reaction Ta((CH3)3CN)(N(CH3)2)2(NH2)* + H* → Ta((CH3)3CN)(N(CH3)2)(NH2)* + HN(CH3)2* on N-terminated ε-TaN(10-11) | harmonic transition-state theory on optB88-vdW//rev-vdW-DF2 (remark: the same calculation in rev-vdW-DF2 missed its lab check on barriers; a lower minimum lies just before the saddle) | common logarithm of the rate constant of the forward reaction in s⁻¹ per site, at 200 °C and unit coverages -1.0 | common logarithm of the rate constant of the forward reaction in s⁻¹ per site, at 300 °C and unit coverages 1.9 | common logarithm of the rate constant of the forward reaction in s⁻¹ per site, at 400 °C and unit coverages 3.8
the reaction Ir(acac)3* + H* → Ir(acac)2* + Hacac* on Ir(111), Hacac: acetylacetone (enol), acac: acetylacetonate | harmonic transition-state theory on r2SCAN+rVV10//rev-vdW-DF2 (remark: the same calculation in rev-vdW-DF2 missed its lab check on barriers; the barrier may be far too high, as the path may not begin at the reactant's lowest pose; only an estimate, as no saddle converged) | common logarithm of the rate constant of the forward reaction in s⁻¹ per site, at 200 °C and unit coverages -0.5 | common logarithm of the rate constant of the forward reaction in s⁻¹ per site, at 300 °C and unit coverages 2.0 | common logarithm of the rate constant of the forward reaction in s⁻¹ per site, at 400 °C and unit coverages 3.8 | 300 °C reverse rate constant per site at unit coverages, log10(k/s⁻¹) -6.1
reaction Rh(acac)(cod)* → Rh(cod)* + acac* on Rh(111) precovered with 5.7 NH per nm², 1.57 nm² cell, acac: acetylacetonate, cod: 1,5-cyclooctadiene | harmonic transition-state theory on rev-vdW-DF2 (remark: this method missed its lab check on clean surfaces' barriers; may be too fast, as any rise to the separated fragments isn't counted) | log10 of the forward rate constant in s⁻¹ at 200 °C 1.3 | log10 of the forward rate constant in s⁻¹ at 300 °C 3.1 | log10 of the forward rate constant in s⁻¹ at 400 °C 4.4 | log10 γ (reaction probability per gas-phase collision with the surface, no blocking by the layer, 300 °C) -4.6
SiH2I(ads) → SiH2(ads) + I(ads) on Si-terminated C54-phase TiSi2(111) | harmonic transition-state theory on optB88-vdW//rev-vdW-DF2 (remark: the same calculation in rev-vdW-DF2 missed its lab check on barriers) | log10 of the forward rate constant in s⁻¹ at 200 °C 11.7 | log10 of the forward rate constant in s⁻¹ at 300 °C 11.8 | log10 of the forward rate constant in s⁻¹ at 400 °C 11.9 | 300 °C reverse rate constant per site at unit coverages, log10(k/s⁻¹) 10.2
detachment of CH2CHCHCH2 from surface-bound Mo(CH2CHCHCH2), with both CH2CHCHCH2 and Mo staying adsorbed, on Mo(110) | harmonic transition-state theory on optB88-vdW//rev-vdW-DF2 (remark: the same calculation in rev-vdW-DF2 missed its lab check on barriers) | log10 of the forward rate constant in s⁻¹ at 200 °C 7.0 | log10 of the forward rate constant in s⁻¹ at 300 °C 8.1 | log10 of the forward rate constant in s⁻¹ at 400 °C 8.9 | 300 °C reverse rate constant per site at unit coverages, log10(k/s⁻¹) 7.9
elementary step cyclo[CH2CH2CH2CH2CH2CH2]* → cyclo[CH2CH2CH2CH2CH2CH]* + H* over Si-terminated WSi2(112) (tetragonal phase) | harmonic transition-state theory on rev-vdW-DF2 (remark: this method missed its lab check on barriers) | log10 of the forward rate constant in s⁻¹ at 200 °C -0.2 | log10 of the forward rate constant in s⁻¹ at 300 °C 1.9 | log10 of the forward rate constant in s⁻¹ at 400 °C 3.5 | 300 °C reverse rate constant per site at unit coverages, log10(k/s⁻¹) -5.2 | log10 of the reaction probability per gas-surface collision at 300 °C -9.6
CH3OH* dissociation into CH3* and OH* on the Ni/Si-terminated NiSi(111) surface | harmonic transition-state theory on rev-vdW-DF2 (remark: this method missed its lab check on barriers) | log10 of the forward rate constant in s⁻¹ at 200 °C 6.0 | log10 of the forward rate constant in s⁻¹ at 300 °C 7.5 | log10 of the forward rate constant in s⁻¹ at 400 °C 8.5 | 300 °C reverse rate constant per site at unit coverages, log10(k/s⁻¹) -13.1 | log10 of the reaction probability per gas-surface collision at 300 °C -2.1
the reaction Ru(dmbd)(CO)2* → Ru(CO)2* + dmbd* on Ru(10-11), dmbd: 2,3-dimethylbutadiene | harmonic transition-state theory on rev-vdW-DF2 (remark: this method missed its lab check on barriers; DFT didn't follow the whole path) | log10 of the forward rate constant in s⁻¹ at 200 °C 5.9 | log10 of the forward rate constant in s⁻¹ at 300 °C 7.0 | log10 of the forward rate constant in s⁻¹ at 400 °C 7.8 | 300 °C reverse rate constant per site at unit coverages, log10(k/s⁻¹) 2.5
reaction Mo(Cp)* → Mo* + (Cp)* on Si-terminated tetragonal MoSi2(112) | harmonic transition-state theory on RPBE//rev-vdW-DF2 (remark: a much lower path may exist) | log10 of the forward rate constant in s⁻¹ at 200 °C -18.1 | log10 of the forward rate constant in s⁻¹ at 300 °C -12.6 | log10 of the forward rate constant in s⁻¹ at 400 °C -8.8
the reaction CH3O* → HCHO* + H* on Si-terminated TaSi2(10-12) | harmonic transition-state theory on rev-vdW-DF2 (remark: this method missed its lab check on barriers) | log10 of the forward rate constant in s⁻¹ at 200 °C -2.4 | log10 of the forward rate constant in s⁻¹ at 300 °C 0.2 | log10 of the forward rate constant in s⁻¹ at 400 °C 2.1
dissociation of adsorbed CHCHO into adsorbed C2H2 and O on Co(0001) | harmonic transition-state theory on RPBE//rev-vdW-DF2 | log10 of the forward rate constant in s⁻¹ at 200 °C 5.2 | log10 of the forward rate constant in s⁻¹ at 300 °C 6.6 | log10 of the forward rate constant in s⁻¹ at 400 °C 7.6 | 300 °C reverse rate constant per site at unit coverages, log10(k/s⁻¹) -1.7
loss of one H atom from adsorbed AlH(CH3) to the Al/Ir-terminated IrAl(110) surface, leaving Al(CH3)* and H* | harmonic transition-state theory on RPBE//rev-vdW-DF2 (remark: a bond is so stretched that an adsorbate may be little more than its pieces) | log10 of the forward rate constant in s⁻¹ at 200 °C 11.9 | log10 of the forward rate constant in s⁻¹ at 300 °C 12.1 | log10 of the forward rate constant in s⁻¹ at 400 °C 12.3
CH3NH(ads) → CH3N(ads) + H(ads) on Si-terminated PtSi(011) (axes b < a < c) | harmonic transition-state theory on optB88-vdW//rev-vdW-DF2 (remark: the same calculation in rev-vdW-DF2 missed its lab check on barriers) | log10 of the forward rate constant in s⁻¹ at 200 °C -5.0 | log10 of the forward rate constant in s⁻¹ at 300 °C -1.9 | log10 of the forward rate constant in s⁻¹ at 400 °C 0.2
the reaction Cu(dmap)2* → Cu(CH3N(CH3)CH2C(CH3)O)(dmap)* + H* on Al-terminated θ-CuAl2(001) precovered with 3.8 CH3 per nm², 1.83 nm² cell, dmap: 1-dimethylamino-2-propoxide | harmonic transition-state theory on rev-vdW-DF2 (remark: this method missed its lab check on clean surfaces' barriers; the surface itself rearranges; the layer rearranges into a higher form than its reference, and a lower one may exist; the barrier may be too high, as the path starts above the reactants' lowest state; the search may have missed a lower arrangement of the layer; may be too fast, as any rise to the separated fragments isn't counted) | log10 of the forward rate constant in s⁻¹ at 200 °C -1.9 | log10 of the forward rate constant in s⁻¹ at 300 °C 0.9 | log10 of the forward rate constant in s⁻¹ at 400 °C 2.9
the reaction Si2Cl6* → 2 SiCl3* on Co/Si-terminated CoSi(100) | harmonic transition-state theory on optB88-vdW//rev-vdW-DF2 (remark: the same calculation in rev-vdW-DF2 missed its lab check on barriers) | log10 of the forward rate constant in s⁻¹ at 200 °C 10.1 | log10 of the forward rate constant in s⁻¹ at 300 °C 10.7 | log10 of the forward rate constant in s⁻¹ at 400 °C 11.1 | 300 °C reverse rate constant per site at unit coverages, log10(k/s⁻¹) -0.3 | log10 of the reaction probability per gas-surface collision at 300 °C 0.0
the reaction Al(CH3CH(CH3)O)(C2H5)* → Al(C2H5)* + CH3CH(CH3)O* on Al-terminated γ-TiAl(110) | harmonic transition-state theory on rev-vdW-DF2 (remark: this method missed its lab check on barriers) | log10 of the forward rate constant in s⁻¹ at 200 °C 7.1 | log10 of the forward rate constant in s⁻¹ at 300 °C 8.1 | log10 of the forward rate constant in s⁻¹ at 400 °C 8.7 | 300 °C reverse rate constant per site at unit coverages, log10(k/s⁻¹) 9.1